With B2GP-PLYP-D3(BJ)//ωB97X-D3(BJ), we obtain for the gas-phase dissociation IrMeCl → IrMe + Cl (remark: not checked against measurements; a ground state's spin is unsure) a bond cleavage energy at 0 K of 3.29 eV.

Calculations on the gas-phase dissociation AlMe3(OH2) → AlMe3 + H2O with ωB97M-V//ωB97X-D3(BJ) (remark: not checked against measurements) yield a bond cleavage energy at 0 K of 0.66 eV.

Calculations on the gas-phase dissociation MoOCl(OMe) → MoO(OMe) + Cl with B2GP-PLYP-D3(BJ)//ωB97X-D3(BJ) (remark: not checked against measurements) yield a bond cleavage energy at 0 K of 4.35 eV.

With ωB97M-V//ωB97X-D3(BJ), we obtain for the gas-phase dissociation ZnMe(OPh) → Zn(OPh) + CH3 (remark: not checked against measurements) a bond cleavage energy at 0 K of 3.28 eV.

Calculations on the gas-phase dissociation Nb(NtBu)Br3 → NbBr3 + NtBu with B2GP-PLYP-D3(BJ)//ωB97X-D3(BJ) (remark: not checked against measurements; the double hybrid and the other functionals disagree) yield a bond cleavage energy at 0 K of 6.20 eV.

Calculations on the gas-phase dissociation GeH3Ph → GeH2Ph + H with CCSD(T)//ωB97X-D3(BJ) (remark: not checked against measurements) yield a bond cleavage energy at 0 K of 3.54 eV.

Calculations on the gas-phase dissociation iPrOH → (CH3)2COH + H (parent molecule: isopropanol) with B2GP-PLYP-D3(BJ)//ωB97X-D3(BJ) (remark: not checked against measurements) yield a bond cleavage energy at 0 K of 3.87 eV.

Calculations on cleavage of the TaCl–F bond in gas-phase TaFCl with PBE0-D3(BJ)//ωB97X-D3(BJ) (remark: not checked against measurements; includes a large, rough spin-orbit shift; a ground state's spin is unsure) yield a bond cleavage energy at 0 K of 6.72 eV.

With ωB97M-V//ωB97X-D3(BJ), we obtain for cleavage of the TaH2–F bond in gas-phase TaH2F (remark: not checked against measurements; a ground state's spin is unsure) a bond cleavage energy at 0 K of 6.90 eV.

With ωB97M-V//ωB97X-D3(BJ), we obtain for the gas-phase dissociation TaCl5(CO) → TaCl5 + CO (remark: not checked against measurements) a bond cleavage energy at 0 K of 0.37 eV.

Calculations on cleavage of the CH3–F bond in gas-phase CH3F with CCSD(T)//ωB97X-D3(BJ) (remark: not checked against measurements) yield a bond cleavage energy at 0 K of 4.67 eV.

With CCSD(T)//ωB97X-D3(BJ), we obtain for cleavage of the WHCl2–Cl bond in gas-phase WHCl3 (remark: not checked against measurements) a bond cleavage energy at 0 K of 4.23 eV.